Crystal	Symmetry	System	Method	Remark	Result
MgBeSnPbP₄	I-4, no. 82	-	PBEsol	-	me* 0.32 m_0
Ti₄InSnC₂	P-6m2, no. 187	Al-on-In substitution (AlIn), 1 in 4	PBEsol	-	ΔE_sub 0.06 eV
MnCoGe(10-10) surface	P-62m, no. 189	10.5 Å film	HSE06	-	electron work function 4.39 eV
Ti2TaNbC3	R3m	(11-20) surface, 7.7 Å film	HSE06	-	calculated band gap 0.00 eV
Co₅Al(10-10) surface	P-62m, no. 189	14.9 Å film	HSE06	doubtful: it includes the strain energy of another functional's geometry	surface formation energy 1.23 J/m2
FeP4	-	(110) film, about 9 Å thick, with As for the outermost P	HSE06	-	calculated Eg^dir 1.687 eV
Co₂NiAl	R3m, no. 160	Zn-on-Al substitution (ZnAl) (next to 6 Al and 6 Co), 12.5% Zn	PBEsol	-	unit cell dimension a 2.556 Å; unit-cell parameter c 47.30 Å; average distance from the dopant site to its 12 nearest neighbors 2.532 Å; per-atom volume change ΔV/V0 -0.052 %
Co₄PtNi₂(11-20) surface	R3m, no. 160	6.4 Å film	EAM (force field)	-	surface formation energy 2.28 J/m2
Y₂NCl₃	Pbcn, no. 60	Br-on-Cl substitution (BrCl) (3-fold site), 1 in 12	HSE06	-	ΔE_sub 0.60 eV
HfSn₂S₂Se₄	-	neutral vacancy on the Se sublattice (VSe) (next to 2 Hf and 1 Sn) in a sheet, 27-atom cell, from the pure elements	PBEsol	-	E_f 1.50 eV
Sr₄Zn₃F₁₄	P-62m, no. 189	O-on-F substitution (OF) (site 4 of 4), 1 in 28	r2SCAN	-	unit cell dimension a 6.746 Å; unit-cell parameter c 7.118 Å; average distance from the dopant site to its 3 nearest neighbors 1.910 Å; per-atom volume change ΔV/V0 -0.482 %
CoSn4	Ccce	-	LDA	-	density of states within about 0.2 eV of the Fermi energy 0.439 states/eV per atom